Within r2SCAN, an In atom (with a share of the trapped electrons; neighbours O at 2.05, 2.13, 2.23 and 2.33 Å; nearest metal In at 2.72 Å; 5.37 Å from the defect) at interstitial H (charge -1; as a hydroxyl; nearest metals Zn at 2.5 Å, Zn at 2.6 Å, Ga at 2.7 Å, In at 2.8 Å and Ga at 3.0 Å) in amorphous In-Ga-Zn-O (In:Ga:Zn = 2:1:1) (remark: a learned potential made the glass; the structure isn't a minimum in HSE06; metals trap two of the electrons, and in HSE06 such forms are almost never as stable as charge +1; includes a lasting rearrangement of the glass) is found to have an increase in s-electron count within the atomic sphere relative to the same atom without the defect of 0.08.
Within rev-vdW-DF2 with spin-orbit coupling, a stack of α-In2Se3 (fourfold side down), α-In2Se3 (fourfold side up) and α-In2Se3 (fourfold side down) (bottom to top) in AbBcA BcAaB AbBcA stacking (registry given bottom first, anions in caps) (remark: not checked against measurements) is found to have a CBM weight on layer 2 from the bottom of 41 % and a CBM weight on layer 3 from the bottom of 37 %.
Interstitial Cr in C (Fd-3m) was studied in r2SCAN (remark: a lower state may be missing), where its unpaired electron count at charge +2 equals 0.0, its unpaired electron count at charge +1 equals 1, its unpaired electron count at charge 0 equals 0.0, its unpaired electron count at charge -1 equals 1, its μ_Cr in the PAW sphere at defect charge state q = +1 equals 0.65 Bohr magnetons and its μ_Cr in the PAW sphere at defect charge state q = -1 equals 0.47 Bohr magnetons.
Within HSE06//r2SCAN+rVV10, hydroxylated bixbyite In2O3(111), with 3.4 bridging OH per nm² (1.78 nm² cell) is found to have an energy of the highest occupied electronic state in the slab's upper half, with the vacuum level at zero of -6.43 eV and a lowest unoccupied state in the upper half of the slab, referenced to the vacuum level of -3.70 eV.
The reaction O-H* + Ru(EtCp)(dmpd) → O-Ru(EtCp)* + Hdmpd (Ru(EtCp)(dmpd) = (2,4-dimethylpentadienyl)(ethylcyclopentadienyl)ruthenium) on a-HfO₂ with an OH site density of 6.7 sites/nm² (supercell area of 1.19 nm²) was studied in rev-vdW-DF2//r2SCAN+rVV10 (remark: not checked against measurements; one patch of a glass that a learned potential made), where its ΔE_rxn (separated reactants → adsorbed products) equals -0.54 eV, its reaction energy between isolated reactants and isolated products equals 0.59 eV and its byproduct desorption energy, E_des equals 1.13 eV.
Within harmonic transition-state theory on RPBE//rev-vdW-DF2, the loss of one I atom from adsorbed MoI₂ to the Mo(110) surface, leaving MoI* and I* (remark: a bond is so stretched that an adsorbate may be little more than its pieces) is found to have a log10 of the rate constant of the forward reaction in s⁻¹ at 200 °C of 7.9, a log10 of the rate constant of the forward reaction in s⁻¹ at 300 °C of 8.6 and a log10 of the rate constant of the forward reaction in s⁻¹ at 400 °C of 9.1.
An O atom (bonded to 1 In, 1 Ga and 1 Zn at 1.81 to 2.12 Å) in amorphous In-Ga-Zn oxide (In:Ga:Zn = 2:2:1) (defect-free, quenched sample 3) was studied in LAK on r2SCAN geometries (remark: such values missed their lab check; a learned potential made the glass), where its ¹⁷O C_Q equals 4.68 MHz.
Within DD-r2SCAN, In on Zr's site in monoclinic ZrO2 (P21/c) (net spin 1 μB at charge 0 and 0 μB at charge -1) (remark: the same atoms are lower as another defect; the host itself traps this carrier about as well) is found to have an E(−1/0) - E_VBM of 0.99 eV and an E_CBM - E(−1/0) of 5.02 eV.
Within r2SCAN+rVV10, cation-codoped polar orthorhombic ZrO₂ containing Sc (3.12% of cation sites) and Ta (3.12% of cation sites) (stress-free, Zr₃₀ScTaO₆₄ SQS supercell, one configuration) is found to have a V/N_cation of 33.76 Å3 and an average anion off-centring along the polar direction, relative to the fluorite sites of 0.287 Å.
Within B2GP-PLYP-D3(BJ)//ωB97X-D3(BJ), the gas-phase DEA reaction RuOCl₂ + e⁻ → RuCl₂ + O⁻ (remark: not checked against measurements; a ground state's spin is unsure) is found to have a 0 K thermochemical threshold energy of 3.33 eV.
Within r2SCAN, a Zn atom (bonded to 4 O; 3.62 Å from the defect) at an O vacancy (charge +2; the missing O was bonded to 1 Ga and 2 Zn; nearest metals Zn at 2.4 Å, Zn at 2.5 Å, Ga at 3.0 Å, Zn at 3.6 Å and Zn at 3.6 Å) in amorphous In-Ga-Zn-O (In:Ga:Zn = 1:1:2) (remark: not checked against measurements; a learned potential made the glass; without the cell's charged background, about 0.2 eV higher per unit of positive charge; with the core hole its sign may differ) is found to have a Zn 1s binding energy shift in the initial-state approximation, relative to the Zn mean in the pristine film of 0.27 eV and an initial-state chemical shift of the Zn 1s XPS binding energy from the same atom's defect-free value of 0.03 eV.
Within rev-vdW-DF2, NMe3 adsorbed on bare θ-TaN(0001), ending in Ta (adsorbed as the whole molecule, 1.12 per square nanometre) (remark: the surface is metastable, as it has a lower form) is found to have a shortest bond from adsorbate N to surface Ta of 2.44 Å.
Within harmonic transition-state theory on r2SCAN+rVV10//rev-vdW-DF2, SiI₃N(CH₃)₂(ads) → SiI₂N(CH₃)₂(ads) + I(ads) on Si-terminated TaSi₂(10-12) (remark: the same calculation in rev-vdW-DF2 missed its lab check on barriers) is found to have a log10 of the rate constant of the forward reaction in s⁻¹ at 200 °C of 9.8, a log10 of the rate constant of the forward reaction in s⁻¹ at 300 °C of 10.2, a log10 of the rate constant of the forward reaction in s⁻¹ at 400 °C of 10.4 and a log₁₀ of the surface reaction probability per collision from the gas phase at 300 °C of -0.9.
Within RPBE//rev-vdW-DF2, H elimination from adsorbed cyclo[CH₂CH₂CH₂CH₂CHCH] to adsorbed cyclo[CH₂CH₂CH₂CHCHCH] plus adsorbed H on the Al-terminated RuAl(100) surface is found to have a barrier height from the adsorbed reactant to the transition state of 0.85 eV and a transition-state energy relative to the gas-phase reactant of 0.90 eV.
Within r2SCAN+rVV10//rev-vdW-DF2, the reaction Ti(CH3)(NH2)Cl3* → Ti(CH3)(NH)Cl3* + H* on N/Ti-terminated TiN(100) (remark: this method puts whole depositions too far uphill) is found to have a ΔE of reaction with adsorbates at infinite separation of 0.77 eV.
gaseous ReOBr (name: bromooxorhenium) was studied in ωB97X-D3(BJ), where its ω_1 (harmonic, 3 modes in ascending order) equals 139 1/cm, its ω_2 (harmonic, 3 modes in ascending order) equals 290 1/cm and its ω_3 (harmonic, 3 modes in ascending order) equals 1094 1/cm.
An In atom (neighbours O at 2.11, 2.12, 2.14, 2.19 and 2.20 Å; nearest metal Ga at 2.91 Å; 2.12 Å from the defect) at an O vacancy (charge +1; the missing O was bonded to 1 In and 2 Ga; nearest metals Ga at 1.7 Å, In at 2.1 Å, Ga at 2.1 Å, Ga at 3.2 Å and In at 3.2 Å) in In-Ga-O in the amorphous phase (In:Ga at. ratio 3:1) was studied in HSE06 on r2SCAN geometries (remark: not checked against measurements; a learned potential made the glass; this method's Ga and In couplings were 30 to 70% too small in two measured radicals; the isotropic part lacks core polarization; this form is never the stable one in HSE06), where its A_iso(¹¹⁵In) equals 535 MHz, its ¹¹⁵In hyperfine coupling tensor principal component (smallest in magnitude) equals 487 MHz, its ¹¹⁵In hyperfine coupling tensor principal component (intermediate in magnitude) equals 490 MHz and its ¹¹⁵In A-tensor principal value (largest by absolute value) equals 628 MHz.
the dissociative (e,2e) reaction of gas-phase SiCl₃(O₂CH) leading to neutral SiCl₂(O₂CH) and the Cl⁺ ion was studied in CCSD(T)//ωB97X-D3(BJ) (remark: not checked against measurements), where its 0 K thermochemical threshold energy equals 17.68 eV.
the aqueous Si(SiH₃)₃–Cl + F⁻ reaction (Si–Cl scission, cluster model of Si after halogen etching) (2 added explicit waters, c(etchant) = 1 mol/L, along the associative path) was studied in ωB97M-V/C-PCM//B3LYP-D4 (remark: this method missed its lab check; the change with temperature is unreliable; rough, as its top isn't a saddle), where its log₁₀(k_TST/s⁻¹) per bond (80 °C, [etchant] = 1 M) equals 7.3.
Within PBE0-D3(BJ)/SMD//B3LYP-D4 with no outer waters and a literature proton hydration energy, the reaction [Ag(C₃H₄N₂)(H₂O)₃]⁺ ⇌ [Ag(C₃H₄N₂)(OH)] + 2 H₂O + H⁺ in aqueous solution (ligand, in any protonation state: pyrazole) (remark: the same calculation in ωB97M-V/SMD missed its lab check; the method's mean absolute error on like measurements is 4.1 log units) is found to have a pK_a at 25 °C of 8.2.
One H2O molecule in amorphous SiO2 of low density (at one cell's lowest site, centred 2.45 Å from the nearest atom of the undisturbed glass, closest contact H to O 2.06 Å) was studied in r2SCAN on r2SCAN+rVV10 geometries (remark: not checked against measurements; the glass is a bond-switching model), where its dissolution energy (referenced to the free gas, negative if favorable) equals -0.39 eV.
Within r2SCAN, InP (F-43m) ([211] tensile deformation with full transverse and shear relaxation) is found to have a transverse strain ε⊥ orthogonal to [01-1] and the load under an applied tensile strain of 1% of -0.2 %, a transverse strain ε⊥ orthogonal to [01-1] and the load under an applied tensile strain of 2.5% of -0.5 %, a transverse strain ε⊥ orthogonal to [01-1] and the load under an applied tensile strain of 5% of -1.0 %, a transverse strain ε⊥ orthogonal to [01-1] and the load under an applied tensile strain of 7.5% of -1.5 %, a transverse strain ε⊥ orthogonal to [01-1] and the load under an applied tensile strain of 10% of -2.1 % and a transverse strain ε⊥ orthogonal to [01-1] and the load under an applied tensile strain of 12.5% of -2.7 %.
Within r2SCAN + Boltzmann transport with a constant mean free path, SnPtLu (P-62m) (r2SCAN lattice parameters and atomic positions) (remark: not checked against measurements) is found to have a transverse Lorentz-force magnetoresistance Δρ/ρ (mean over three axes, B × MFP = 100 T nm) of 0.33 %, a transverse Lorentz-force magnetoresistance Δρ/ρ (mean over three axes, B × MFP = 1000 T nm) of 14 %, an ordinary (orbital) longitudinal magnetoresistance averaged over three axes at a field–mean-free-path product of 100 T nm of 0.12 % and an ordinary (orbital) longitudinal magnetoresistance averaged over three axes at a field–mean-free-path product of 1000 T nm of 4.1 %.
Within LDA, anatase TiO2 with 2 Lu for Ti and 1 O vacancy in 8 formula units (lowest arrangement found, stress-free, space group P1, the ideal anatase cell's axes a ≤ b) (remark: not checked against measurements; the anatase cell is probably only metastable; the anatase cell is partly reconstructed) is found to have an a-axis length of 3.516 Å, a cell length b of 3.673 Å, a c of 10.395 Å, a unit-cell volume per formula unit (V/Z) of 33.44 Å3 and a largest cell-angle deviation Δθ_max from 90° of 3.8 deg.